Calculated properties

Formula; Space group; System; Functional; Remark; Result
La2AsSe; #123; neutral Se self-interstitial (Se_i), 32-atom cell; r2SCAN+SOC; -; DOS near EF (about ±0.4 eV) 0.343 states/eV per atom
Hf4TaN4; I4/m; (100) surface, 14.0 Å film; r²SCAN; -; "average nearest-neighbour interatomic distance 2.159 Å; vertical distance between the film's topmost and bottommost nuclei 13.35 Å; shortest nearest-neighbor distance 2.067 Å"
BaSrAg2Te2F2; P4mm; -; TPSSh; -; "calculated widest gap in the density of states around EF 2.091 eV; calculated occupied-unoccupied gap 2.091 eV"
CsGeSbBr6; #149; -; r²SCAN; without LO-TO splitting; highest Γ-point phonon frequency 189 1/cm
Sb2S2Te; #160; 2D sheet, 2 layers; HISS; -; calculated VBM–CBM gap 0.6 eV
karrooite (MgTi2O5); Cmcm; V substituting for Ti, 1 in 12; GGA-PBEsol; -; "total spin magnetic moment of the cell 1 μ_B; maximum site-projected spin moment 0.676 μ_B"
Ti2GeN; #166; neutral Ge vacancy (V_Ge), 28-atom cell; HSE; -; DOS near EF (about ±0.4 eV) 0.454 states/eV per atom
V2Mn4GeSi; #123; neutral vanadium vacancy (Vac_V) (site 1 of 2), 32-atom cell; GGA-PBEsol; -; "DOS near EF (about ±0.4 eV) 0.669 states/eV per atom; near-EF spin polarization -48.10 %; total spin magnetic moment of the cell 12.75 μ_B; maximum site-projected spin moment 1.508 μ_B"
Sr4PbSe5; #87; -; SevenNet-l3i5 (machine-learned potential); -; bulk modulus K 41 GPa
Rb2AsP2; #69; neutral Rb vacancy (V_Rb) (8-fold site), 50-atom cell; r2SCAN+D3(BJ); doubtful: the moment doesn't fit the electron count, so bands are partly filled on this k-mesh; "total spin magnetic moment of the cell 0.641 μ_B; maximum site-projected spin moment 0.022 μ_B"
rocksalt cadmium monoxide; -; substitutional As on the O site (As_O), 12.5% As; r²SCAN; -; "lattice constant a 4.842 Å; average nearest-neighbor distance at the 6-coordinate dopant site 2.543 Å; per-atom volume change ΔV/V0 8.941 %"
ZnAlGaSiAs4; #82; -; GGA-PBEsol; doubtful: two programs disagree under PBEsol; average electron effective mass 0.07 m₀